Task: estimate the HSEsol result for WPtCu in I4mm.
Answer: atomic volume 13.8 Å3/atom